Computed values

Ca₂ZnTeO₆ [R3, #146], point defect Sb_{Ca} (site 1 of 2), 1/6 substitution / PET-OMAD-S (machine-learned potential) / substitution energy: 4.82 eV
MoNi₂Si₃ [R3m, #160], point defect Sb_{Si} (site 2 of 3), 1/12 substitution / r2SCAN meta-GGA / substitution energy: 1.48 eV
MgGeSn₂O₆ [R3, #146], point defect Bi_{Sn} (site 1 of 2), 1/8 substitution / MACE-MPA-0 (machine-learned potential) / substitution energy: 0.27 eV
Sc₂Sn₃Bi [I4₁/amd, #141], point defect Zn_{Sn} (next to 2 Bi, 6 Sc and 4 Sn), 1/12 substitution / r2SCAN meta-GGA / substitution energy: 0.39 eV
Mg₆Pd₂Cu [P3̄m1, #164], point defect Au_{Cu}, 1/4 substitution / DFT (PBEsol) / substitution energy: -1.13 eV
MgAu6 [P4/mmm], Ag substituting for Au (8-fold site), 1 in 24 / HSE06 hybrid DFT / substitution energy: 0.04 eV
In₂Al₄N₃P₃ [P3m1, #156], point defect Ge_{Al} (site 4 of 4), 1/12 substitution / DFT-LDA (remark: doubtful: it includes the strain energy of another functional's geometry) / substitution energy: 1.36 eV
TiCuAl₂ [R3̄m, #166], point defect Zn_{Cu} (next to 6 Cu and 6 Ti), 1/8 substitution / SG4 (remark: doubtful: it includes the strain energy of another functional's geometry) / substitution energy: -0.28 eV
CdHg₃STe₃ [R3m, #160], point defect In_{Cd}, 1/4 substitution / optPBE-vdW (remark: doubtful: it includes the strain energy of another functional's geometry) / substitution energy: 0.36 eV
BaInSb [Pnma, #62], point defect Ge_{Sb}, 1/8 substitution / r²SCAN+D3(BJ)-ATM+SOC (remark: doubtful: it includes the strain energy of another functional's geometry) / substitution energy: 0.96 eV
ScI₃, point defect Lu_{Sc} in a sheet, 1/8 substitution / HSE06 hybrid DFT / substitution energy: -0.40 eV
HgCN₂ [P2₁/c, #14], point defect As_{C}, 1/8 substitution / rVV10 (remark: doubtful: the cell isn't fully relaxed) / substitution energy: 2.74 eV
Si, point defect Cd_{Si}, 1/54 substitution / MACE-MPA-0 (machine-learned potential) / substitution energy: 1.53 eV
In₅AlP₅Sb [P3m1, #156], point defect S_{P} (site 2 of 5), 1/15 substitution / MACE-MPA-0+D3(BJ) (machine-learned potential) / substitution energy: -0.56 eV
BaCa₃Pd₈ [P3m1, #156], point defect La_{Ca} (next to 4 Ca and 12 Pd), 1/9 substitution / PET-OMAD-S (machine-learned potential) / substitution energy: -0.47 eV
MgMoN₂ [P6₃/mmc, #194], point defect Na_{Mo}, 1/8 substitution / DFT (PBEsol) / substitution energy: 6.61 eV
Be2Sn2P3As [C2], Pb substituting for Sn, 1 in 12 / PET-OMAD-S (machine-learned potential) / substitution energy: 0.91 eV
NiAs-type AuSn, point defect Ru_{Au}, 1/16 substitution / MS0 (remark: doubtful: it includes the strain energy of another functional's geometry) / substitution energy: 0.52 eV
M-YTaO4 [C2/c], Sc substituting for Ta, 1 in 4 / r2SCAN meta-GGA / substitution energy: 4.03 eV
PtNi₃GeSi₃ [R3, #146], point defect As_{Ge}, 1/4 substitution / r²SCAN+SOC (remark: doubtful: it includes the strain energy of another functional's geometry) / substitution energy: 0.47 eV
tetragonal ZrO₂, point defect Ba_{Zr}, 1/16 substitution / r²SCAN+SOC (remark: doubtful: it includes the strain energy of another functional's geometry) / substitution energy: 6.96 eV
Ca₂Bi₂O₇ [Imma, #74], point defect Zr_{Bi} (site 1 of 2), 1/8 substitution / MACE-MPA-0 (machine-learned potential) / substitution energy: -6.10 eV
Cd₄S₃Se [C2/m, #12], point defect Cl_{S} (site 2 of 2), 1/12 substitution / HSE06 hybrid DFT (remark: doubtful: it includes the strain energy of another functional's geometry) / substitution energy: -0.54 eV
Ca₃Al₂P₄ [C2/c, #15], point defect Ga_{Al}, 1/8 substitution / SevenNet-l3i5 (machine-learned potential) / substitution energy: 0.63 eV
HfZr₄TiN₆ [P3m1, #156], point defect Se_{N} (site 1 of 6), 1/18 substitution / r²SCAN+rVV10 / substitution energy: 3.58 eV
C40 CrSi₂ [P6₂22, #180], point defect S_{Cr}, 1/9 substitution / HSE06 hybrid DFT (remark: doubtful: it includes the strain energy of another functional's geometry) / substitution energy: 4.47 eV
Ba2AgCu [Pmc21], La substituting for Ba (next to 4 Ag and 3 Cu), 1 in 16 / BEEF-vdW (remark: doubtful: it includes the strain energy of another functional's geometry) / substitution energy: 0.35 eV
Cu4Zn5 [I4/mmm], Cd substituting for Zn (next to 6 Cu and 6 Zn), 1 in 15 / DFT-LDA (remark: doubtful: it includes the strain energy of another functional's geometry) / substitution energy: 0.75 eV
Cr [Im3̄m, #229], point defect Co_{Cr}, 1/32 substitution / r²SCAN+rVV10 (remark: doubtful) / substitution energy: -6.75 eV
TiCoSi [P6̄2m, #189], point defect In_{Ti}, 1/9 substitution / r2SCAN meta-GGA / substitution energy: 3.05 eV
Pd₃AgSe₆ [R3, #146], point defect Br_{Se} (site 1 of 2), 1/24 substitution / DFT (PBEsol) (remark: doubtful) / substitution energy: -0.17 eV
Bi₃Se₄ [R3̄m, #166], point defect Ti_{Bi} (site 1 of 2), 1/12 substitution / optB88-vdW (remark: doubtful: it includes the strain energy of another functional's geometry) / substitution energy: -0.75 eV